DFT results

Crystal	Symmetry	System	Functional	Result
potassium antimony hexafluoride (001) surface	No. 225	film 4.5 angstroms in thickness	GGA-PBEsol	calculated energy gap 5.46 eV
Pt6Ni5Al	C2/m	(100) surface, 6.5 Å film	PBEsol+DMFT	long-time d-shell moment in the paramagnet (maximum over sites) 0.632 μB; max. d-shell μ_inst 1.073 μB; quasiparticle mass enhancement 2.808